Calculated properties

PBEsol ΔSCF on r²SCAN+rVV10 geometries predicts that an N atom (bonded to O, and to 3 Al of the surface) of intact adsorbed NO on uncovered (111) face of aluminum (coverage 0.91 per nm²) (remark: its lab check passed, but had no case like this; at best metastable, as a reacted form is lower) has a N 1s binding energy (referenced to the Fermi level, calibrated to one measured line) of 397.79 eV.

r²SCAN+rVV10 gives the band of the bend of OH bonded to Ga and W (the higher in wavenumber of 2 such; one mode per cell) at the reacting site before the step O-H* + O-WF5* → (O)2WF4* + HF (earlier: WF6 binds at O-H and loses F as HF) on a-InGaZnO4 surface at a coverage of 6.9 OH/nm² (1.2 nm² cell) (remark: not checked against measurements; one small patch, and a learned potential made the glass) an IR band intensity per simulation cell (electric field along the surface normal) of 20 km/mol.

r²SCAN with HSE06 band edges predicts that a substitutional Rh impurity at the Zn site (RhZn) in MgSe4Zn3 [P-43m, no. 215] (an ordered alloy) has a minimum stable charge state of -1 e.

LAK on r²SCAN geometries predicts that a Zn atom (with a share of the trapped electrons; neighbours O at 1.98, 2.02 and 2.10 Å; nearest metal Ga at 2.47 Å; 1.61 Å from the defect) at an O vacancy with one H 3.9 Å away (charge -1; as H on metal; the missing O was bonded to 1 Ga and 3 Zn; the metals nearest to the vacant site are Ga at 1.6 Å, Zn at 1.6 Å, Ga at 2.0 Å, Ga at 3.2 Å and Ga at 3.3 Å) in a-InGaZnO (In:Ga:Zn = 1:3:2) (remark: such values missed their lab check; a learned potential made the glass; it may ionize in a larger cell; metals trap two of the electrons, and in HSE06 such forms are almost never as stable as charge +1) has a C_Q(⁶⁷Zn) of 26.0 MHz and an EFG tensor asymmetry of 0.23.

harmonic transition-state theory on r²SCAN+rVV10//rev-vdW-DF2 predicts that the reaction HfCpCl2* → HfCl2* + (Cp)* on Hf/N-terminated HfN(100) (remark: the same calculation in rev-vdW-DF2 missed its lab check on barriers; a much lower path may exist; DFT didn't follow the whole path) has a log10(kf/s⁻¹) at 200 °C of -1.3, a log10(kf/s⁻¹) at 300 °C of 1.2, a log10(kf/s⁻¹) at 400 °C of 2.9 and a log10 of the reverse reaction rate per site in s⁻¹ at unit coverages and 300 °C of 2.9.

CCSD(T)//ωB97X-D3(BJ) predicts that InCl2I + HI → InClI2 + HCl (gas-phase protonolysis) has a 298 K reaction enthalpy of -32.2 kJ mol⁻¹.

GGA-PBEsol gives the band of the O-H stretch of weakly hydrogen-bonded OH bonded to Si (2 modes per cell) at the reacting site before the step O-Ru(C5H5)* + HCOOH → O-Ru(O2CH)* + CpH (earlier: RuCp2 binds at O-H and loses Cp as CpH) on α-cristobalite SiO2(101) with 4.9 single silanols per nm² (1.6 nm² cell) (remark: not checked against measurements) an IR band intensity per simulation cell (electric field along the surface normal) of 12 km/mol.

r²SCAN gives an additional W atom in organosilicate glass (SiCOH) containing one CH3 group for every three Si (Fermi level at mid-gap) (remark: not checked against measurements; the glass is a bond-switching model; a higher charge may be more stable; no lower charge was tried) a stable charge state q of 0.00 e.

r²SCAN on HSE06 geometries gives Cu on La's site in hexagonal La2O3 [P-3m1] (charge +1, spin 1/2, about C1 symmetry, nucleus: La with 7 O at 2.33 to 2.81 Å, 2.81 Å from the atom with the most spin) (remark: a lower, rearranged state exists) a Voronoi atomic spin population ρ of -0.005 electrons.

HSE06 on r²SCAN geometries predicts that an O atom (bonded to 3 Ga; 2.78 Å from the defect) at an O vacancy (charge 0; the missing O was bonded to 3 Ga; nearest metals Ga at 1.4 Å, Ga at 1.6 Å, Ga at 2.3 Å, Ga at 3.1 Å and Ga at 3.6 Å) in a-Ga2O3 (remark: such values missed their lab check; a learned potential made the glass) has a ¹⁷O quadrupole coupling constant (C_Q) of 5.07 MHz.

RPBE-D3//r²SCAN+rVV10 gives SiH(NMe2)3 adsorbed on hydroxylated rutile SnO2(110), with 4.7 terminal OH and 4.7 bridging OH per nm² (coverage 0.78 per nm², reacted: its Si on 1 O, rearranged, and in the adsorbate 1 Si-H bond opened and 1 N-H bond formed) (remark: not checked against measurements; electrons probably enter the slab's conduction band, so it's sensitive to the cell and method; depends on the slab's thickness; other products may be lower) a ΔE_ads, reactive, from the gas phase (exothermic < 0) of -1.66 eV.

r²SCAN predicts that the V_N–Br complex in NTa2 [P-31m, no. 162] (the lowest of the inequivalent N sites, Br next to 6 Ta and 3 N, including the vacancy's formation, Br taken from HBr with release of H2, removed N referred to the pure element) (remark: not checked against measurements) has a solution energy without ZPE correction of 9.18 eV and an E_sol (with ZPE) of 9.20 eV.

r²SCAN ΔSCF on r²SCAN+rVV10 geometries predicts that a C atom (in C9H21O3Ti; bonded to H, O and 2 C; C-O 1.43 Å, C-C 1.52 Å) of the adsorbed product of the step O-H* + Ti(OiPr)4 → O-Ti(OiPr)3* + iPrOH on (0001) face of wurtzite-structure ZnO after hydroxylation, carrying 5.6 OH bridges per nm² (coverage 0.92 per nm²) (remark: its lab check passed, but had no case like this; the slab has an unscreened polarization field; the slab's own field lowers the top's lines by roughly 0.2 eV against the substrate's; the product may have lower forms) has an EB(C 1s) (adsorbate-free surface E_vac = 0, calibrated to one experimental line) of 289.43 eV.

DD-PBE0 on HSE06 geometries predicts that a substitutional Ta impurity at the Si site (TaSi) in zinc-blende GeSi (an ordered alloy, charge 0, spin 1/2, about D2d symmetry, nucleus: Ge with 3 Si at 2.39 to 2.40 Å and 1 Ta at 2.53 Å, 2.53 Å from the atom with the most spin, mean of 4 alike) has a Voronoi atomic spin population ρ of 0.021 electrons.

PBEsol on r²SCAN+rVV10 geometries predicts that a (11-20)-cut slab of B4 (wurtzite, P63mc) GaN with 10 cationic layers and vacuum on both sides (with 3 H2O taken up on each face per 29 Å² cell) (remark: not checked against measurements; sensitive to the arrangement of H) has an absolute vacuum-level difference between the two surfaces of 0.00 eV.

r²SCAN predicts that an interstitial W atom (W_{i}) in cubic perovskite O3SrTi has a nearest-neighbour W–O distance, charge state +3 of 1.94 Å.